First-principles data

| compound | symmetry | case | experiment | theory | magnetic moment per atom [μB per atom] |
|---|---|---|---|---|---|
| Ti3CoS6 | R3 | R3 order with 55% unlike pairs | Ti3CoS6 (phase not stated): saturation moment per atom 0.05 μB (saturation moment, per intercalated metal atom) | HSE06 hybrid DFT | 0.20 |
| Ni5Zn | P-62m | - | - | DFT (PBEsol) | 0.32 |
| RuTi2O6 | P312 | - | - | HSE03 | 0.22 |
| MoNiO4 | Cmcm | spins parallel | - | rVV10+U | 0.33 |